Simulation summary

We ran GGA-PBEsol on the neutral V_In defect (site 2 of 5) in MgIn12Sn3 [P4/mmm] (relative to the pure elements, supercell of 32 atoms) and found that its formation enthalpy is 0.5 eV. We ran r²SCAN on the neutral V_Fe defect (3-fold site) in Fe2SnBiO6 [R3] (relative to the pure elements, supercell of 40 atoms) (remark: not the ground state; doubtful) and found that its formation enthalpy is 0.9 eV. We ran rVV10 on a neutral O interstitial in Sn2S3Te [P1] (24-atom cell, from the pure elements) and found that its formation enthalpy is -1.4 eV. We ran HSE on the neutral V_Sr defect (next to 3 Se and 3 Te) in Sr3SeTe2 [P-3m1] (relative to the pure elements, supercell of 24 atoms) (remark: doubtful: it includes the strain energy of another functional's geometry) and found that its formation enthalpy is 7.0 eV. When the neutral Nb_V defect in TaNb2VN4 [P-6m2] (relative to the pure elements, supercell of 32 atoms) is calculated with r²SCAN+rVV10, the formation enthalpy is -0.3 eV. When a neutral Co-on-Al antisite in TiCoNi2Al4 [P4/mmm] (32-atom cell, from the pure elements) is calculated with r²SCAN+rVV10 (remark: doubtful: it includes the strain energy of another functional's geometry), the formation enthalpy is 1.1 eV. We ran r²SCAN on the neutral V_Ag defect in AgRhF4 [C2/c] (relative to the pure elements, supercell of 24 atoms) and found that its formation enthalpy is 1.1 eV. We ran GGA-PBEsol on the neutral Co_Mo defect in MoCo2Al [Fm-3m] (relative to the pure elements, supercell of 32 atoms) and found that its formation enthalpy is -0.2 eV. When the neutral H_i defect in La2PdGe2 [C2/m] (relative to the pure elements, supercell of 30 atoms) is calculated with r²SCAN, the formation enthalpy is -0.7 eV. We ran HSE on a neutral Ga-on-Mo antisite (site 3 of 3) in TiMo3Ga2C2 [P3m1] (32-atom cell, from the pure elements) (remark: doubtful: it includes the strain energy of another functional's geometry) and found that its formation enthalpy is 2.5 eV. We ran r²SCAN+rVV10 on the neutral Ge_i defect in HfNiGe2 [P4/nmm] (relative to the pure elements, supercell of 32 atoms) and found that its formation enthalpy is 3.2 eV. When the neutral Li_i defect in BeCd3Zn2Te6 [P1] (relative to the pure elements, supercell of 24 atoms) is calculated with PET-MAD-S 1.6 (machine-learned potential), the formation enthalpy is -0.5 eV. We ran HSE on a neutral In vacancy (site 1 of 2) in InGaAlP3 [Pm] (24-atom cell, from the pure elements) (remark: doubtful: it includes the strain energy of another functional's geometry) and found that its formation enthalpy is 4.9 eV. When the neutral V_Hf defect (15-fold site) in Hf3Co [Cmcm] (supercell of 24 atoms, under cobalt-rich conditions) is calculated with HSE (remark: doubtful: it includes the strain energy of another functional's geometry), the formation enthalpy is 3.0 eV. When the neutral V_Ir defect (6-fold site) in Y3Ir7B2 [C2/m] (relative to the pure elements, supercell of 36 atoms) is calculated with HSE (remark: doubtful: it includes the strain energy of another functional's geometry), the formation enthalpy is 2.6 eV. We ran GGA-PBEsol on the neutral V_Ba defect (site 2 of 2) in Ba3YFe2O9 [P-3m1] (relative to the pure elements, supercell of 30 atoms) and found that its formation enthalpy is 7.5 eV.